Relaxed structures from a DFT study of the gas-phase oxidative addition RuH2(PF3)3 + SiH4 → RuH3(SiH3)(PF3)3

They can include metastable forms and fragments. Learned potentials proposed many of the starting structures.

A free molecule (9 F, 6 H, 3 P, 1 Ru and 1 Si atoms, singlet), relaxed in ωB97X-D3(BJ):
20
pbc="F F F"
Ru 0.076 -0.109 -0.258
F -2.613 -0.988 -1.85
P -1.791 0.249 -1.374
F -1.688 0.996 -2.731
F -2.963 1.072 -0.753
F -2.099 -2.123 1.159
P -0.605 -1.993 0.724
F -0.473 -3.345 -0.036
F 0.058 -2.425 2.07
F 2.74 -1.909 0.178
P 2.222 -0.439 0.119
F 3.23 0.122 -0.92
F 2.912 0.094 1.413
H 0.625 1.115 -1.17
H -0.382 0.512 1.239
H 0.434 -0.949 -1.605
Si 0.057 2.134 0.824
H -0.405 2.406 2.216
H 1.464 2.597 0.792
H -0.802 2.983 -0.036

An intermediate (9 F, 6 H, 3 P, 1 Ru and 1 Si atoms, singlet), relaxed in ωB97X-D3(BJ):
20
pbc="F F F"
Ru 0.051 -0.055 0.018
F -3.246 0.038 -0.249
P -2.049 -0.298 0.695
F -2.501 -1.72 1.137
F -2.527 0.492 1.952
F -0.481 1.927 -2.577
P -0.308 0.446 -2.115
F 0.768 0.01 -3.151
F -1.561 -0.157 -2.82
F 1.429 2.121 2.003
P 0.459 1.984 0.795
F 1.133 3.019 -0.156
F -0.697 2.887 1.326
H -0.087 -1.595 -0.534
H 1.646 -0.004 -0.362
Si 1.625 -1.823 0.535
H 0.379 -0.574 1.54
H 0.979 -2.96 1.24
H 2.731 -1.354 1.409
H 2.258 -2.385 -0.686
